{"formula": "YScAg4", "sg": "P4/mmm", "case": "(110) surface, 10.1 Å film", "xc": "PBEsol", "specific surface energy [J m⁻²]": 1.1}
{"formula": "pyrite-type PbO2", "xc": "PBEsol", "cell parameter a [angstrom]": 5.376, "density [g/cm³]": 10.23, "⟨d_NN⟩ [angstrom]": 2.195, "minimum nearest-neighbour distance [angstrom]": 2.195, "measured": "PbO2 (tetragonal, P42/mnm): density 9375 kg/m³ (293 K)"}
{"formula": "V5Cr4Zn(101)", "sg": "P4/mmm", "case": "thickness t = 5.7 Å", "xc": "PBEsol", "computed bandgap [eV]": 0.0}
{"formula": "Mg2AgInS4", "sg": "I-42m", "xc": "LDA", "computed max. energy gap near E_F [eV]": 1.682, "computed ε(lowest unoccupied) − ε(highest occupied) [eV]": 1.682}
{"formula": "NiTaO4", "sg": "I41md", "case": "(110) surface, 7.0 Å film", "xc": "PBEsol", "largest local magnetic moment (spin contribution) [μ_B]": 0.778}
{"formula": "HgCN2", "sg": "P21/c", "case": "Au incorporated on the Hg sublattice (AuHg), site fraction 1/8", "xc": "rev-vdW-DF2", "computed max. energy gap near E_F [eV]": 1.844, "computed ε(lowest unoccupied) − ε(highest occupied) [eV]": 0.000}
{"formula": "L10 NbIr", "case": "Cd incorporated on the Ir sublattice (CdIr), site fraction 1/16", "xc": "PBEsol", "substitution energy E_sub [eV]": 1.5}
{"formula": "Sc2AlN3", "sg": "Pmmn", "case": "Zr incorporated on the Sc sublattice (ZrSc) (site 2 of 2), site fraction 1/16", "xc": "r2SCAN-L", "remark": "doubtful: it includes the strain energy of another functional's geometry", "substitution energy E_sub [eV]": 0.4}